DFT results

Task: estimate the ωB97X-D3(BJ) result for gaseous Ag(OH)⁺ (doublet, cation of: hydroxosilver).
Answer: silver–oxygen distance 2.268 Å